Computed values

According to r2SCAN+rVV10, Al-site Cd in Al₈CuMo₂Ni (#123) (1 out of 16) has a density of states within about 0.4 eV of the Fermi level of 0.211 states/eV per atom.
At the r2SCAN level, tetragonal perovskite O₃SrZr shows a density of 5.396 g/cm³, a mean distance to the nearest neighbour of 2.198 Å, a lattice constant a of 5.778 Å, a lattice constant c of 8.365 Å and a mean distance from Zr to its 6 nearest neighbours of 2.094 Å. When it is measured, the density is 5.3 g/cm³ (tetragonal perovskite, 1173 K, theoretical density) and a = 5.85, c = 8.295 Å (tetragonal, high-temperature form, above 900 C).
At the LDA level, ε-NNi₃ shows a density of states within about 0.4 eV of the Fermi level of 0.718 states/eV per atom.
According to LDA, O₆RuSr₂Zr (#123) has a density of states within about 0.4 eV of the Fermi level of 0.415 states/eV per atom, a spin polarisation near the Fermi level of -2.11 % and a largest spin moment on one atom of 0.292 μB.
At the RPBE level, N-site Ge (site 5 of 6) in AlGa₃In₂N₆ (#156) (dopant: Ge, 4.17%) shows a theoretical gap between filled and empty levels of 0.000 eV.
According to PBEsol, δ-NTi(001) surface (6.3 Å thick layer) has a surface energy of 1.46 J/m².
According to PBEsol, Al₂GaInO₆ (#146) has a shear modulus (Hill average) of 101.3 GPa, a Young's modulus (Hill average) of 262.0 GPa, a highest zone-centre vibration of the computed cell of 677.9 cm⁻¹, an energy of mixing from InAlO3 and GaAlO3 in the R32 structure of 3.947 meV/atom, a Poisson's ratio (Hill average) of 0.293 and a longitudinal speed of sound in a polycrystal of 7.820 km/s.
At the r2SCAN+D4 level, InNaS₂ (#166) shows a bulk modulus of 55 GPa.
According to rev-vdW-DF2, Se-site I in MoSe₂Te₂W (#187) (1 out of 8) has a substitution energy of 1.53 eV.
At the LDA level, dhcp Co(0001) surface (#194) (13.9 Å thick layer) shows a net magnetic moment of 1.58 μB per atom.
According to HSE06@PBE, a 2D slab of Sb₂Te₃ (#62) (1-layer-thick film) has an electron affinity of 3.83 eV.
According to PBE, a 2D slab of PtS₄Sn (#10) (1-layer-thick film) has an ionization potential of 6.08 eV.
According to rev-vdW-DF2, AsCrSe₄ (#10) has a volume of 21.3 Å³ per atom.
At the PET-MAD-S 1.6 (machine-learned potential) level, NaPSn(11-20) surface (#186) (3.8 Å thick layer) shows a surface energy of 0.59 J/m².
According to PBEsol, NaLi2H3 (P-3m1) has a volume of 9.8 Å³ per atom.
At the PBE+D3(BJ) level, W-site Al in Mo₂S₅SeW (#156) (1 out of 4) shows a substitution energy of 2.79 eV.
At the PBEsol level, the (001) surface of beta-MoGe2 (I4/mmm) (8.2 Å film) shows a surface energy of 1.70 J/m².
At the PBE level, Si₃Sn (#164) shows a formation energy of 0.16 eV per atom.
At the WC level, a 2D slab of Se₂Ta (#194) (thickness of 2 layers) (remark: doubtful: it includes the strain energy of another functional's geometry) shows a cleavage energy of 0.06 J/m².
According to PBE, Al₂AsGa₄N₃P₂ (#5) has a mean distance from As to its 4 nearest neighbours of 2.377 Å and a mean distance from N to its 4 nearest neighbours of 2.029 Å.
At the PBEsol level, NbO₄Ru(100) surface (#65) (6.5 Å thick layer) shows a surface energy of 1.08 J/m².
According to HSE06, a neutral O interstitial in ScInN2 (P3m1) (36-atom cell) has a theoretical widest gap near the Fermi level of 2.460 eV and a theoretical gap between filled and empty levels of 2.460 eV.
At the r2SCAN level, Al₂NiRu (#123) shows a formation energy of -0.74 eV per atom.
According to r2SCAN, a slab cut parallel to the (010) plane of PtSi₂Ti (roughly 9 angstroms thick, using the ordered phase's crystallographic axes, outermost silicon atoms replaced by aluminum) has a density of states within about 0.2 eV of the Fermi level of 0.553 states/eV per atom.
According to PBEsol, Al₃In₂Sb₅ (#160) has a lattice constant a of 4.454 Å, a lattice constant c of 54.55 Å, a density of 4.886 g/cm³, a mean distance to the nearest neighbour of 2.692 Å and a shortest distance between two atoms of 2.656 Å.
According to PBE, HfO₄Ti (#125) has a theoretical band gap of 2.91 eV. Measurements on HfO4Ti (orthorhombic, Pbcn) find an optical gap of 3.42 eV (film, annealed, indirect allowed transition, XPS Hf:Ti 0.38:0.62, optical absorption).
According to PBEsol, As₂CaPd₂ (#139) has a density of states within about 0.2 eV of the Fermi level of 0.367 states/eV per atom.
According to r2SCAN+rVV10, CdLa₂Pd₂(101) surface (#127) (5.3 Å thick layer) has a work function of 2.87 eV.
According to PBEsol, C-site B in CGeSi₂ (#186) (1 out of 8) has a density of states within about 0.4 eV of the Fermi level of 0.162 states/eV per atom.
At the PBEsol level, the (110) surface of antifluorite Li2S (Fm-3m) (4.0 Å film) shows an electron affinity of 1.79 eV.
According to LDA, neutral Se on the Mo site (next to 5 S and 1 Se) in Mo₂S₅Se₃W₂ (#6) (vs. pure elements, 24 atoms/cell) (remark: doubtful: it includes the strain energy of another functional's geometry) has a formation energy of 6.43 eV.
According to PBEsol, the (010) surface of PdNiSi2 (Pmn21) (16.1 Å film) has a density of states within about 0.2 eV of the Fermi level of 0.402 states/eV per atom.